First-principles data

According to DFT (PBEsol), cobalt nickel cadmium nitride (Co3Ni3Cd2N2) (space group Pmmm) (+1.5% uniaxial strain parallel to [100]) has a lattice constant a of 3.787 Å, a lattice constant b of 3.775 Å, a lattice constant c of 7.665 Å, a density of 9.179 g/cm³, a mean distance to the nearest neighbour of 2.052 Å and a shortest distance from N to its first shell of neighbours of 1.888 Å. At the DFT (PBE) level, ordered Si0.75Ge0.25O2 (space group C2) shows a lattice constant a of 7.206 Å, a lattice constant b of 7.203 Å, a lattice constant c of 7.106 Å, a density of 2.565 g/cm³, a mean distance to the nearest neighbour of 1.639 Å and a β of the conventional cell of 90.29 °. According to PBE+D3(BJ), tungsten sulfide (WS2) (space group P63/mmc) (-0.8% (0001) biaxial strain) has a lattice constant a of 3.129 Å, a lattice constant c of 12.16 Å, a density of 7.987 g/cm³, a mean distance to the nearest neighbour of 2.402 Å, a shortest distance from S to its first shell of neighbours of 2.402 Å and a longest distance from S to its first shell of neighbours of 2.402 Å. In the lab, unstrained WS2 (hexagonal, P63/mmc) shows a = 3.155, c = 12.35 Å and a density of 7.5 g/cm³ (298 K). At the DFT (PBEsol) level, AuCuAl2O4 (space group P-6m2) (at 9 GPa) shows a lattice constant a of 2.825 Å, a lattice constant c of 11.63 Å, a density of 7.818 g/cm³, a mean distance to the nearest neighbour of 1.890 Å and a mean distance from the Al site to its 6 nearest neighbours of 1.889 Å.